Simulation summary

| Compound | Space group | Case | Method | Remark | Result |
|---|---|---|---|---|---|
| hexagonal LuAuSi | P-6m2 | uniaxial strain ε = +2.25% along [0001] | MS0 | - | density of states N(E) averaged over approximately E<sub>F</sub> ± 0.2 eV 0.233 states/eV per atom; E<sub>strain</sub> 1.288 meV atom⁻¹; stress along the uniaxial loading direction (positive for tension) 1.460 GPa |
| L12 Pt<sub>3</sub>Sn | Pm-3m | uniaxial strain ε = +2% along [111] | DFT-HSE06 | - | density of states N(E) averaged over approximately E<sub>F</sub> ± 0.2 eV 0.220 states/eV per atom; ⟨v<sub>F</sub>⟩ 3.814 10⁵ m/s; E<sub>strain</sub> 4.749 meV atom⁻¹; stress along the uniaxial loading direction (positive for tension) 4.646 GPa |
| orthorhombic UCr<sub>2</sub> | Imma | - | HSEsol | - | density of states N(E) averaged over approximately E<sub>F</sub> ± 0.2 eV 0.997 states/eV per atom |
| rhombohedral Bi | R-3m | +1% biaxial strain in the (10-10) plane | DFT-PBEsol | - | density of states N(E) averaged over approximately E<sub>F</sub> ± 0.2 eV 0.107 states/eV per atom; E<sub>strain</sub> 1.143 meV atom⁻¹; mean in-plane normal stress in the tension-positive convention 0.597 GPa |
| W5Ir | Cmmm | - | DFT (LDA) | - | density of states N(E) averaged over approximately E<sub>F</sub> ± 0.2 eV 1.001 states/eV per atom |
| tetragonal Co<sub>8</sub>Pt | I4/mmm | lattice parameters set to Co<sub>8</sub>Ni values | DFT-PBEsol | - | density of states N(E) averaged over approximately E<sub>F</sub> ± 0.2 eV 1.048 states/eV per atom; spin polarization near the Fermi level -57.79 %; Hill shear modulus 140.3 GPa; aggregate Young's modulus Y (VRH) 365.6 GPa; elastic constant C<sub>11</sub> 544.0 GPa; elastic constant C<sub>12</sub> 139.9 GPa |
| tetragonal Ti<sub>3</sub>Fe<sub>2</sub>Pd | P4/mmm | - | DFT-r2SCAN | - | density of states N(E) averaged over approximately E<sub>F</sub> ± 0.2 eV 0.560 states/eV per atom; Hill shear modulus 80.08 GPa; aggregate Young's modulus Y (VRH) 210.5 GPa; elastic constant C<sub>11</sub> 360.0 GPa; elastic constant C<sub>12</sub> 75.46 GPa; elastic constant C<sub>13</sub> 133.2 GPa |
| tetragonal Hf<sub>2</sub>Fe<sub>2</sub>RhPdAl<sub>2</sub> | P-4m2 | - | DFT-PBEsol | - | density of states N(E) averaged over approximately E<sub>F</sub> ± 0.2 eV 0.481 states/eV per atom; spin polarization near the Fermi level 3.80 % |
| Bi2Te3-type indium(III) telluride | R-3m | - | DFT (LDA) | - | density of states N(E) averaged over approximately E<sub>F</sub> ± 0.2 eV 0.305 states/eV per atom |
| trigonal AgCo<sub>4</sub>Ni<sub>3</sub> | P3m1 | - | optB88-vdW | - | density of states N(E) averaged over approximately E<sub>F</sub> ± 0.2 eV 1.053 states/eV per atom; spin polarization near the Fermi level -67.75 %; largest local magnetic moment (spin contribution) 1.647 μ_B |
| Nb2AuC | P63/mmc | +3% biaxial strain in the (11-20) plane | MS-B86bl | - | density of states N(E) averaged over approximately E<sub>F</sub> ± 0.2 eV 0.526 states/eV per atom |
| NiAl4 | I4/m | +2.4% biaxial strain in the (001) plane, other dimensions held | DFT (LDA) | - | density of states N(E) averaged over approximately E<sub>F</sub> ± 0.2 eV 0.429 states/eV per atom |
| hexagonal V<sub>4</sub>AuAlGe<sub>2</sub> | P-6m2 | - | AM05 | - | density of states N(E) averaged over approximately E<sub>F</sub> ± 0.2 eV 1.038 states/eV per atom |
| hexagonal Zr<sub>4</sub>NiGaN<sub>2</sub> | P-6m2 | biaxially strained by +1.5% in the (0001) plane | DFT-r2SCAN | - | density of states N(E) averaged over approximately E<sub>F</sub> ± 0.2 eV 0.669 states/eV per atom; E<sub>strain</sub> 4.564 meV atom⁻¹; mean in-plane normal stress in the tension-positive convention 3.509 GPa |
| monoclinic AgCu<sub>3</sub> | C2/m | ε<sub>biax</sub> = +2.4% in the (001) plane, all other strains zero | v2-sregTM | - | density of states N(E) averaged over approximately E<sub>F</sub> ± 0.2 eV 0.312 states/eV per atom; ⟨v<sub>F</sub>⟩ 9.901 10⁵ m/s |
| trigonal Mo<sub>2</sub>IrO<sub>6</sub> | P-3m1 | - | DFT-r2SCAN | not the ground state | density of states N(E) averaged over approximately E<sub>F</sub> ± 0.2 eV 0.161 states/eV per atom; spin polarization near the Fermi level -13.44 %; Hill shear modulus 92.13 GPa; aggregate Young's modulus Y (VRH) 250.4 GPa; elastic constant C<sub>11</sub> 427.2 GPa; elastic constant C<sub>12</sub> 265.8 GPa |
| Ta3Mo5 | P4/mmm | - | optB88-vdW | - | density of states N(E) averaged over approximately E<sub>F</sub> ± 0.2 eV 0.483 states/eV per atom |
| Sc4C2SbAs | P-6m2 | - | vdW-DF3-opt2 | - | density of states N(E) averaged over approximately E<sub>F</sub> ± 0.2 eV 0.301 states/eV per atom |
| tetragonal IrCo<sub>3</sub>Ag<sub>3</sub>Cu | P-4m2 | - | LAK | - | density of states N(E) averaged over approximately E<sub>F</sub> ± 0.2 eV 0.622 states/eV per atom; spin polarization near the Fermi level -65.49 %; largest local magnetic moment (spin contribution) 2.132 μ_B |
| trigonal Zr<sub>3</sub>Se<sub>2</sub>Te<sub>4</sub> | P-3m1 | biaxially strained by -2.25% in the (0001) plane | r2SCAN+rVV10 | - | density of states N(E) averaged over approximately E<sub>F</sub> ± 0.2 eV 0.260 states/eV per atom; mean in-plane normal stress in the tension-positive convention -2.132 GPa |
| monoclinic Mg<sub>2</sub>ZrMoN<sub>4</sub> | P2/m | - | AM05 | - | density of states N(E) averaged over approximately E<sub>F</sub> ± 0.2 eV 0.409 states/eV per atom |
| trigonal MgInVCl<sub>6</sub> | P312 | - | DFT-r2SCAN | - | density of states N(E) averaged over approximately E<sub>F</sub> ± 0.2 eV 0.451 states/eV per atom; spin polarization near the Fermi level 98.87 %; largest local magnetic moment (spin contribution) 2.088 μ_B |
| PdIn5 | P4/mmm | -1.5% uniaxial strain along [110] | DFT (LDA) | - | density of states N(E) averaged over approximately E<sub>F</sub> ± 0.2 eV 0.369 states/eV per atom; E<sub>strain</sub> 0.757 meV atom⁻¹; stress along the uniaxial loading direction (positive for tension) -0.760 GPa |
| Cu2NiSn | P4/mmm | -1.5% uniaxial strain along [110] | DFT-HSE06 | - | density of states N(E) averaged over approximately E<sub>F</sub> ± 0.2 eV 0.296 states/eV per atom; ⟨v<sub>F</sub>⟩ 10.20 10⁵ m/s; E<sub>strain</sub> 1.589 meV atom⁻¹; stress along the uniaxial loading direction (positive for tension) -2.939 GPa |